DFT results

r2SCAN meta-GGA predicts that neutral O_{i} in triclinic Zn11IrLa in P-1, triclinic (26-atom supercell, referenced to the pure elements) has a defect formation energy of -2.58 eV.